Simulation summary

At the r2SCAN meta-GGA level, hexagonal Ni6GeP2 (P-62m, No. 189) shows an enthalpy of formation of -0.40 eV per atom. At the r2SCAN meta-GGA level, tetragonal Sr12Ga4Al10O32Te (1 1 0) (I-4, No. 82) (remark: may be polar) shows a surface energy per unit area of 1.14 J m-2.